First-principles data

According to mBJ, Sn4SiGe3N8 (space group P1) has a calculated minimum direct band gap of 2.110 eV. According to PET-OMat-S (machine-learned potential), HfNi₂Si₂ (space group I4/mmm) has an average volume per atom of 14 Å^3/atom. At the rev-vdW-DF2 level, H₂SeO₃ (space group P1) (at 2 GPa) shows an average volume per atom of 10 Å^3/atom. At the PBEsol level, InAu3O2 (space group Pmma) (+2.25% uniaxial strain along [001]) shows a density of states within about 0.4 eV of the Fermi energy of 0.204 states/eV per atom, an elastic strain energy of 0.337 meV atom⁻¹ and a tension-positive uniaxial stress of 0.326 GPa. At the PET-OMat-S (machine-learned potential) level, TaW₄ (space group C2/m) shows a lowest optical phonon frequency at Γ (imaginary shown as negative) of 129.1 1/cm. At the optB88-vdW level, ordered NiGe₀.₂₅Si₀.₇₅ (space group Pm) shows a ΔH_f of -0.4 eV atom⁻¹. At the LDA level, SbTaBi₂Br₂ (space group P-6m2) shows a density of states within about 0.2 eV of the Fermi energy of 0.486 states/eV per atom. At the PBEsol level, ordered Li₀.₈Na₀.₂F (space group I4/mmm) shows an average volume per atom of 9 Å^3/atom. At the r²SCAN level, MgCu2-type ZrV₂ shows a density of states within about 0.2 eV of the Fermi energy of 2.067 states/eV per atom. According to PET-OMAD-S (machine-learned potential), Ca₂ZnO₂Cl₂ (space group I4/mmm) has an average volume per atom of 16 Å^3/atom. At the HSE06 level, a sheet of Fe2BiCl shows a largest local spin magnetic moment μ_spin of 3.058 μB. According to HSE06@PBE, KLaO₂ (space group R-3m) ((10-10) biaxial strain, ε = +1.2%) has a calculated minimum direct band gap of 5.335 eV.